First-principles data

otherwise hydrogen-terminated Si(111) surface, band of the Si-H stretch of SiH bonded to three Si (3 modes per cell) at the reacting site after the step SiH2Cl2(g) → SiHCl2* + H* (at two neighbouring top atoms (bare Si and bare Si)), 1.2 nm² supercell
functional: r²SCAN+rVV10
remark: not checked against measurements; this method's intensities are noisy on Si and Ge, and weak ones by twofold or more; the product may have lower forms
infrared band strength per cell for out-of-plane polarisation: 24 km/mol